DFT results

At the MACE-MPA-0 (machine-learned potential) level, KLaO₂ (space group P6₃/mmc) shows a single-crystal elastic constant C44 of 17.06 GPa, a Hill-averaged Poisson ratio of 0.277, a polycrystalline longitudinal elastic wave velocity vl of 4.857 km s⁻¹, a polycrystalline transverse sound velocity of 2.699 km s⁻¹ and a θD^el of 334.4 K.
At the PBEsol level, Ba₂Bi₂O₅ (space group P4/mmm) shows a single-crystal elastic constant C44 of 20.24 GPa, a Hill-averaged Poisson ratio of 0.293, a polycrystalline longitudinal elastic wave velocity vl of 4.191 km s⁻¹, a polycrystalline transverse sound velocity of 2.266 km s⁻¹ and a θD^el of 288.5 K.
At the PET-MAD-S 1.6+D3(BJ) (machine-learned potential) level, Be₃HgS₃Se (space group R3m) shows a single-crystal elastic constant C44 of 39.27 GPa, a Hill-averaged Poisson ratio of 0.285, a polycrystalline longitudinal elastic wave velocity vl of 5.215 km s⁻¹, a polycrystalline transverse sound velocity of 2.857 km s⁻¹ and a θD^el of 368.0 K.
According to MACE-MPA-0 (machine-learned potential), Cl₆KSrTl (space group P312) has a single-crystal elastic constant C44 of 6.18 GPa, a Hill-averaged Poisson ratio of 0.330, a polycrystalline longitudinal elastic wave velocity vl of 2.978 km s⁻¹, a polycrystalline transverse sound velocity of 1.500 km s⁻¹ and a θD^el of 154.6 K.
At the PET-MAD-S 1.6 (machine-learned potential) level, As₆GaIn₅ (space group P31m) shows a single-crystal elastic constant C44 of 23.21 GPa, a Hill-averaged Poisson ratio of 0.288, an empirically estimated Vickers hardness of 4.223 GPa, a polycrystalline longitudinal elastic wave velocity vl of 4.128 km s⁻¹, a polycrystalline transverse sound velocity of 2.252 km s⁻¹ and a θD^el of 247.9 K.
According to PET-MAD-S 1.6+D3(BJ) (machine-learned potential), Be₃Cd₂STe₄ (space group R3m) has a single-crystal elastic constant C44 of 21.52 GPa, a Hill-averaged Poisson ratio of 0.290, a polycrystalline longitudinal elastic wave velocity vl of 4.061 km s⁻¹, a polycrystalline transverse sound velocity of 2.207 km s⁻¹ and a θD^el of 250.7 K.
At the PBEsol level, Hg₃S₄Zn (space group R3m) shows a single-crystal elastic constant C44 of 16.47 GPa, a Hill-averaged Poisson ratio of 0.369, a polycrystalline longitudinal elastic wave velocity vl of 3.537 km s⁻¹, a polycrystalline transverse sound velocity of 1.611 km s⁻¹ and a θD^el of 188.1 K.
At the PET-OMAD-S (machine-learned potential) level, Cd₂GaZr (space group I4/mmm) shows a single-crystal elastic constant C44 of 22.84 GPa and a Hill-averaged Poisson ratio of 0.405.
At the r²SCAN level, antiperovskite BiMg₃N shows a single-crystal elastic constant C44 of 74.56 GPa, a Hill-averaged Poisson ratio of 0.195, a polycrystalline longitudinal elastic wave velocity vl of 5.342 km s⁻¹, a polycrystalline transverse sound velocity of 3.288 km s⁻¹ and a θD^el of 421.0 K.
According to SevenNet-l3i5 (machine-learned potential), CsNaPbF6 (space group P312) has a single-crystal elastic constant C44 of 8.88 GPa, a Hill-averaged Poisson ratio of 0.286, a polycrystalline longitudinal elastic wave velocity vl of 2.592 km s⁻¹, a polycrystalline transverse sound velocity of 1.419 km s⁻¹ and a θD^el of 166.9 K.
At the MACE-MPA-0 (machine-learned potential) level, Cu₂IrZn₃Zr₃ (space group P6̄2m) shows a single-crystal elastic constant C44 of 48.38 GPa, a Hill-averaged Poisson ratio of 0.334, a polycrystalline longitudinal elastic wave velocity vl of 4.416 km s⁻¹, a polycrystalline transverse sound velocity of 2.206 km s⁻¹ and a θD^el of 288.9 K.
At the PET-MAD-S 1.6+D3(BJ) (machine-learned potential) level, Al₇As₃Sb₄ (space group R3m) shows a single-crystal elastic constant C44 of 29.98 GPa, a Hill-averaged Poisson ratio of 0.264, an empirically estimated Vickers hardness of 4.961 GPa, a polycrystalline longitudinal elastic wave velocity vl of 5.014 km s⁻¹, a polycrystalline transverse sound velocity of 2.838 km s⁻¹ and a θD^el of 316.4 K.
According to PET-OMAD-S (machine-learned potential), MgPbSeTe (space group R3m) has a single-crystal elastic constant C44 of 30.51 GPa, a Hill-averaged Poisson ratio of 0.280, a polycrystalline longitudinal elastic wave velocity vl of 3.479 km s⁻¹, a polycrystalline transverse sound velocity of 1.923 km s⁻¹ and a θD^el of 213.0 K.
According to HISS, BaCd₂Sb (space group P4mm) has a single-crystal elastic constant C44 of 10.13 GPa.
According to SevenNet-l3i5 (machine-learned potential), Al6P2AsSb3 (space group P3m1) has a single-crystal elastic constant C44 of 23.79 GPa, a Hill-averaged Poisson ratio of 0.309, an empirically estimated Vickers hardness of 4.000 GPa, a polycrystalline longitudinal elastic wave velocity vl of 5.176 km s⁻¹, a polycrystalline transverse sound velocity of 2.721 km s⁻¹ and a θD^el of 307.1 K.
According to PET-MAD-S 1.6 (machine-learned potential), Ag₂Ga₂Sr (space group I4/mmm) (remark: doubtful: it relaxed to a cell whose proportions differ from the given one's by over 8%) has a single-crystal elastic constant C44 of 29.59 GPa, a Hill-averaged Poisson ratio of 0.326, a polycrystalline longitudinal elastic wave velocity vl of 3.704 km s⁻¹, a polycrystalline transverse sound velocity of 1.881 km s⁻¹ and a θD^el of 225.4 K.